{"formula": "cubic AsB", "sg": "F-43m", "case": "chromium interstitial (Cr(i)), uncharged defects, concentration 1×10^20 cm^-3", "xc": "r2SCAN + T-matrix and Boltzmann transport", "remark": "this method missed its lab check", "κ_lat at 300 K with defect-induced IFC changes alone (defect mass set to zero) [W m⁻¹ K⁻¹]": 122}
{"formula": "4H hexagonal Ag", "case": "r2SCAN-relaxed structure", "xc": "PBEsol + Boltzmann transport with a constant mean free path", "remark": "the same calculation in r2SCAN missed its lab check", "ordinary R_H (B ∥ a, B → 0, 295 K) [×10⁻¹⁰ m³/C]": -0.764, "295 K low-field ordinary Hall coefficient (B along c, electrons negative, holes positive) [×10⁻¹⁰ m³/C]": -0.428, "ordinary ⟨R_H⟩ (295 K, B → 0, orientation average) [×10⁻¹⁰ m³/C]": -0.652}